## CsCu3S2 [P-3m1]
r2SCAN+rVV10 results
mean Cs Bader volume: 38.2 Å3
mean Cu Bader volume: 19.5 Å3
mean S Bader volume: 30.2 Å3

## LiTa3B8 [P6/mmm]
r2SCAN meta-GGA results
mean Li Bader volume: 3.3 Å3
mean Ta Bader volume: 11.2 Å3
mean B Bader volume: 9.2 Å3

## hexagonal AlLa3MgSe7 [P63]
r2SCAN+rVV10 results
mean La Bader volume: 21.7 Å3
mean Mg Bader volume: 5.8 Å3
mean Al Bader volume: 5.8 Å3
mean Se Bader volume: 33.3 Å3

## monoclinic Ni5Te [C2/m]
r2SCAN meta-GGA results
mean Ni Bader volume: 10.9 Å3
mean Te Bader volume: 17.1 Å3